formula	space group	system	method	remark	result
Mg5Zn2O7	C2/m	+1.5% biaxial strain parallel to (100)	GGA-PBE	-	strain energy 4.103 meV/atom; mean in-plane normal stress in the tension-positive convention 4.639 GPa
SiC	P3m1	+1.2% biaxial strain parallel to (10-10)	GGA-PBEsol	-	strain energy 4.794 meV/atom; mean in-plane normal stress in the tension-positive convention 6.327 GPa
ordered W0.5Mo0.5O3	Fm-3m	-1.2% biaxial strain parallel to (001)	GGA-PBEsol	-	strain energy 6.473 meV/atom; mean in-plane normal stress in the tension-positive convention -8.023 GPa
ScInN2	P4/mmm	+1% uniaxial strain along [001]	GGA-PBE	-	strain energy 0.790 meV/atom; longitudinal stress in uniaxial tension (+) or compression (−) 2.027 GPa
SnSi5C4Ge2	P3m1	+3% biaxial strain parallel to (10-10)	GGA-PBE	doubtful	strain energy 21.56 meV/atom
Sc5AlN6	P2/m	[001] axis strained uniaxially by -2%	GGA-PBEsol	-	strain energy 5.615 meV/atom; longitudinal stress in uniaxial tension (+) or compression (−) -8.207 GPa
C	-	sheet, uniaxial strain of +4% in the sheet plane, transverse to the shortest primitive vector	GFN1-xTB (tight binding)	-	strain energy 42.72 meV/atom; uniaxial stress as force per unit width (positive for tension) 12.83 N/m
CuMnSb	I-4m2	+2% strain along the [110] axis, no transverse cell relaxation	PET-OMat-S (machine-learned potential)	doubtful	strain energy 2.179 meV/atom; longitudinal stress in uniaxial tension (+) or compression (−) 1.784 GPa